Computed values

Q: What does r2SCAN meta-GGA give for AuLiIn$_2$O$_4$ (No. 187) (at a pressure of 4 GPa)?
A: The computed bandgap energy is 0.21 eV.

Q: What does r²SCAN+D3(BJ) give for Li$_2$AgBiCl$_6$ (No. 146)?
A: The computed bandgap energy is 3.37 eV.

Task: estimate the HISS+SOC result for lithium hexafluorobismuthate (No. 149).
Answer: computed bandgap energy 6.62 eV

Q: What does HSE06 hybrid DFT give for InAlGa2N3As (Pm)?
A: The computed bandgap energy is 0.00 eV.